interstitial H near the interface of HfO2 on Si(001), 0.8 Å into the amorphous HfO2 from interface 2, the lower (001) face of Si against HfO2, bonded to 1 O at charge +1, bonded to 2 Hf at charge -1 / DFT-HSE06 (remark: one site in one model; its depth differs with its charge; this method missed its lab check) / E<sub>t</sub> − E<sub>v</sub> (+1/-1), Si: 0.88 eV / energy from the +1/-1 defect level up to the conduction band minimum of silicon: 0.25 eV / ε(+1/-1) − E<sub>VBM</sub>, a-HfO<sub>2</sub>: 3.72 eV / E<sub>C</sub> − E<sub>t</sub> (+1/-1, a-HfO<sub>2</sub>): 1.83 eV
interstitial O near the Si<sub>2</sub>N<sub>2</sub>O/Si(001) interface, bonded to 2 Si (charge 0) or 2 Si (charge -2), 0.3 Å into Si from interface 2 / HISS (remark: one site in one model; one charge is only metastable; its rebonding leaves an atom further out short of a bond; the defect moves or rebonds away from this site; the same calculation in HSE06 missed its lab check) / E<sub>t</sub> − E<sub>v</sub> (0/-1), Si: 2.91 eV
Si dangling bond (backed by two N and one O) with added O near the interface of Si4O5N2 on Si(001), 4.1 angstroms inside the Si<sub>4</sub>O<sub>5</sub>N<sub>2</sub> (amorphous) from interface 1 / TASK (remark: one site in one model; a lower structure may be missing; the passivant also bonds to other atoms; its rebonding leaves an atom further out short of a bond; the same calculation in HSE06 missed its lab check) / E<sub>t</sub> − E<sub>v</sub> (0/-1), Si: 0.84 eV
Si vacancy near the interface of Hf<sub>0.5</sub>Zr<sub>0.5</sub>O<sub>2</sub>/SiO<sub>2</sub> on Si (001), SiO<sub>2</sub>/Si(001) interface 1 at the upper face of the Si, 1.7 Å deep in Si, site with Si coordination number 4 / DFT-HSE06 (remark: one site in one model; one charge is only metastable; a nearby site is lower; a lower state of another sort isn't counted; the defect moves or rebonds away from this site; includes a wider rearrangement of the stack; this method missed its lab check) / E<sub>t</sub> − E<sub>v</sub> (+1/0), Si: -0.15 eV / energy from the +1/0 defect level up to the conduction band minimum of silicon: 1.27 eV / ε(+1/0) − E<sub>VBM</sub>, a-SiO<sub>2</sub>: 3.82 eV / E<sub>C</sub> − E<sub>t</sub> (+1/0, a-SiO<sub>2</sub>): 3.65 eV / ε(+1/0) − E<sub>VBM</sub>, a-Hf<sub>0.5</sub>Zr<sub>0.5</sub>O<sub>2</sub>: 2.96 eV / E<sub>C</sub> − E<sub>t</sub> (+1/0, a-Hf<sub>0.5</sub>Zr<sub>0.5</sub>O<sub>2</sub>): 2.35 eV
an O vacancy with added 2 F near the interface of HfO2/SiO2 on Si(001) (model 2), 0.0 Å into the Si from interface 1, the upper (001) face of Si against SiO2 / DFT-HSE06 (remark: one site in one model; one charge is only metastable; this method missed its lab check) / E<sub>t</sub> − E<sub>v</sub> (+2/0), Si: -0.19 eV / E<sub>t</sub> − E<sub>v</sub> (+1/0), Si: -0.82 eV
near-interfacial nitrogen vacancy in the Si<sub>3</sub>N<sub>4</sub>/Si(111) system, 4.5 Å from interface 1 in a-Si<sub>3</sub>N<sub>4</sub>, coordinated by 3 Si / HISS (remark: one site in one model; a metastable level in HSE06; the same calculation in HSE06 missed its lab check) / E<sub>t</sub> − E<sub>v</sub> (+1/0), Si: 0.63 eV
N_Si–H complex near the SiO<sub>2</sub>/Si(001) interface (model 3), 0.8 angstroms inside the SiO<sub>2</sub> (amorphous) from interface 1 / HISS (remark: one site in one model; one charge is only metastable; the same calculation in HSE06 missed its lab check) / E<sub>t</sub> − E<sub>v</sub> (0/-1), Si: 1.63 eV
interstitial H near the interfaces of the ZrO<sub>2</sub>/SiO<sub>2</sub> stack on Si(001), 0.3 Å into amorphous SiO<sub>2</sub> from interface 4 (lower Si(001)/SiO<sub>2</sub> interface), bonded to 1 O at charge +1 and to 1 Si at charge -1 / DFT-r2SCAN (remark: one site in one model; one charge is only metastable; its depth differs with its charge; the same calculation in HSE06 missed its lab check) / E<sub>t</sub> − E<sub>v</sub> (+1/0), Si: 0.80 eV / E<sub>t</sub> − E<sub>v</sub> (0/-1), Si: -0.38 eV